Crystal  Symmetry  Method  Remark  Energy of mixing from ZnO and CdO in the P63mc structure [meV/atom]
Cd5ZnO6  P31m  CAM-B3LYP  doubtful: it includes the strain energy of another functional's geometry  8.913